First-principles data

r2SCAN+rVV10 with HSE06 band edges gives Cl_S in delta-GeS2 [#142] (Wyckoff 16d, x = 0, y = 0.25, z = 0.01) a zero-phonon line for hole capture in charge state 0 of 1.94 eV, a lattice relaxation energy for hole capture by the 0 charge state of 0.96 eV, a ⟨ħω⟩ (h⁺ capture, initial q = 0) of 23 meV, a lower bound to the Huang-Rhys S factor for hole capture at a centre in charge state 0 of 41.0, a classical nonradiative hole-trapping barrier (defect charge 0 before capture) of 0.25 eV and a peak photon energy emitted if hole capture by the 0 charge state is radiative of 0.98 eV.
r2SCAN with HSE06 band edges predicts that Al_Si in thortveitite (Sc2Si2O7) has a zero-phonon line (ZPL) for electron capture at q = 0 of 5.11 eV, a relaxation energy for electron capture in charge state 0 of 1.06 eV, an average phonon energy for electron capture in charge state 0 of 74 meV, a lower bound on the electron–phonon coupling strength (Huang–Rhys S) for electron capture at defect charge 0 of 14.3, a configuration-coordinate crossing-point barrier for electron capture by the 0 charge state of 3.90 eV and a luminescence band maximum for radiative capture of an electron by the defect with charge 0 of 4.06 eV.